Simulation summary

Within DFT-r2SCAN, LaAlGe<sub>3</sub>O<sub>9</sub> [R-3] is found to have a heat of formation of -2.41 eV per atom. Ta<sub>8</sub>N<sub>13</sub> [C2/m] was studied in DFT-r2SCAN, where its heat of formation equals -1.26 eV per atom. Within r2SCAN+rVV10, BaHgSe<sub>2</sub> [Pnma] is found to have a heat of formation of -1.35 eV per atom. NaGdZn6V16O48 [P1, no. 1] was studied in DFT-r2SCAN, where its heat of formation equals -2.42 eV per atom. K<sub>3</sub>Sc<sub>8</sub>S<sub>12</sub> [P2/m] was studied in DFT-r2SCAN, where its heat of formation equals -2.09 eV per atom. LiCa<sub>6</sub>LaTi<sub>8</sub>O<sub>24</sub> [Pm] was studied in PBE0, where its heat of formation equals -3.27 eV per atom. Within DFT-r2SCAN, BaLa<sub>2</sub>ZnO<sub>5</sub> [I4/mcm] is found to have a heat of formation of -3.07 eV per atom. Ti3B8O6N8 [P-3] was studied in r2SCANh, where its heat of formation equals -2.04 eV per atom.